{"formula": "InAlO3", "sg": "C2/m", "xc": "MACE-MPA-0 (machine-learned potential)", "E_form [eV atom⁻¹]": -2.32}
{"formula": "Pt4Se3S5", "case": "atomically thin sheet", "xc": "DFT-PBEsol", "E_form [eV atom⁻¹]": -0.39}
{"formula": "Pd4Pt2Ge3", "sg": "Amm2", "xc": "PET-OMat-S (machine-learned potential)", "E_form [eV atom⁻¹]": -0.50}
{"formula": "InGaSe2", "sg": "Cm", "case": "sheet, 1 layer", "xc": "DFT (LDA)", "remark": "doubtful: it includes the strain energy of another functional's geometry", "E_form [eV atom⁻¹]": -0.45}
{"formula": "Ta2BP", "sg": "R-3m", "xc": "r2SCAN+rVV10", "E_form [eV atom⁻¹]": -0.72}
{"formula": "IrSr3NaO6", "sg": "R-3c", "xc": "MACE-MPA-0 (machine-learned potential)", "E_form [eV atom⁻¹]": -2.23}
{"formula": "Al2Ga8As3PSb6", "sg": "P1", "xc": "PBE+D3", "remark": "doubtful: it includes the strain energy of another functional's geometry", "E_form [eV atom⁻¹]": -0.24}
{"formula": "TaW", "sg": "Cmmm", "xc": "DFT-PBEsol", "E_form [eV atom⁻¹]": -0.06}